We ran AM05 on Fe3IrN (Pm-3m) and found that its magnetization M is 1.39 μ_B/atom. We ran BEEF-vdW on VPt2SSe5 (P3m1) (on the lattice of TaPt2SSe5) (remark: doubtful: it relaxed to a cell whose proportions differ from the given one's by over 8%) and found that its magnetization M is 0.12 μ_B/atom. When CsBe4P3 (P4/mmm) is calculated with MACE-MPA-0 (machine-learned potential), the wavenumber of the lowest-lying optical phonon at the Brillouin zone centre (negative if imaginary) is 72.87 1/cm. We ran TASK on Al2GeS (I-42d) (at 6 GPa) and found that its average electron effective mass is 0.29 mₑ. We ran MS2 on TlIF6 (R-3m) and found that its formation energy per atom is -1.56 eV/atom. We ran r²SCAN on Hf₅MnCo₄ (P4/mmm) and found that its magnetization M is 0.32 μ_B/atom. When UAu2 (Cmmm) is calculated with r2SCAN-L, the magnetization M is 0.00 μ_B/atom. When Y₂Ni₃InGe₄ (P4̄m2) is calculated with PBEsol+DMFT, the max. long-lived d moment (PM state) is 0.061 μ_B, the max. d-shell μ_inst is 0.981 μ_B and the m*/m_band is 1.161. When Cd₄Be₃S₆Se (R3m) is calculated with PBEsol, the hole effective mass (harmonic mean over directions) is 0.511 mₑ. We ran r²SCAN on α-PbO2-type SnO2 (Pbcn) (-3% biaxial strain in the (100) plane) and found that its hole effective mass (harmonic mean over directions) is 1.484 mₑ, its median photon energy of the optical transitions is 9.973 eV, its elastic strain energy is 17.66 meV/atom and its average of the two in-plane principal stresses (tension taken as positive) is -7.777 GPa. When ScZrCoSi₂ (C2/m) is calculated with PET-OMat-S (machine-learned potential), the formation energy per atom is -0.87 eV/atom. When La4NbSe2S (Fmmm) (on the lattice of La4SbSe2S) is calculated with PBEsol, the DOS near EF (about ±0.4 eV) is 1.020 states/eV per atom. When Sn₂As₂Se₅ (P3̄m1) is calculated with LDA (remark: doubtful: it includes the strain energy of another functional's geometry), the formation energy per atom is -0.23 eV/atom. When BeZnSe₂ (Pmc2₁) is calculated with r²SCAN, the average electron effective mass is 0.19 mₑ. When rutile (TiO₂) is calculated with rSCAN (remark: doubtful: it includes the strain energy of another functional's geometry), the structural energy difference relative to the Pbcn form is 3.98 meV/atom. We ran PBEsol+D3(BJ) on C₂₀H₁₄F₄O₄ (P1̄) (under 1 GPa pressure) and found that its calculated minimum vertical band gap is 2.360 eV. When RbPbGeO₃F (P6̄m2) (using the CsPbGeO₃F cell parameters) is calculated with HSE06, the calculated minimum vertical band gap is 4.439 eV. When ordered Hf₀.₅Zr₀.₅TiAs (Cmmm) is calculated with PBEsol, the K0 is 152 GPa. When Ru4Cu3Ag2 (Imm2) (at 2 GPa) is calculated with PBEsol, the V/N is 13.3 Å3/atom. When C₃Se₈ (P1̄) is calculated with rev-vdW-DF2, the V/N is 23.2 Å3/atom. When ZrTi₂WC₄ (C2/m) is calculated with vdW-DF-cx (remark: doubtful: it includes the strain energy of another functional's geometry), the formation energy per atom is -0.73 eV/atom. We ran PBEsol on GaAl3P2Sb2 (Amm2) and found that its wavenumber of the lowest-lying optical phonon at the Brillouin zone centre (negative if imaginary) is 46.34 1/cm. We ran PBEsol+D3(BJ) on Rb₂KI₃Br₆ (C2/m) and found that its formation energy per atom is -1.46 eV/atom. We ran SCAN+rVV10 on ZrPtGe₂ (P4/nmm) and found that its formation energy per atom is -0.79 eV/atom.